Computed values

crystal; system; theory; fraction desorbed [%]
AFI-type SiO2 at 355 K and 1 bar; 10% SF6 in N2, emptied to 0.02 bar; VASP (PBE-D3); 28.5